Computed values

Compound & Case & Method & Remark & Distance from the attacked Ge to the leaving Se [Å] & Distance from the attacked Ge to the molecule's F [Å] & Distance from the molecule's F to the transferred H [Å] & Distance from the leaving Se to the transferred H [Å] \\
\hline
amorphous GeSe2 & reaction Ge-Se + HF → Ge-F + H-Se of one molecule with one Ge-Se bond, at one 2.37 Å bond picked as typical, with the attacked Ge bonded to 4 Se, and the leaving Se to 2 Ge at an angle of 98° to the bond, with the molecule beside it, before it reacts & r²SCAN+rVV10 & a learned potential made the glass & 2.38 & 4.62 & 0.96 & 3.97 \\